* SiSn (P3m1): PBEsol bulk elastic modulus 57 GPa